{"formula": "free-standing rutile (P42/mnm) TiO2(110) slab with 4 cation layers", "case": "2×1 cell, with 5 H2O taken up on each face per 38 Å² cell", "xc": "r²SCAN+rVV10", "remark": "not checked against measurements", "diagonal component of the surface stress tensor along the 5.90 Å cell edge (tension positive) [N/m]": -0.05, "surface stress in the in-plane direction orthogonal to the 5.90 Å edge of the surface cell (positive values tensile) [N/m]": -0.23, "surface shear stress magnitude along the 5.90 Å cell vector [N/m]": 0.01}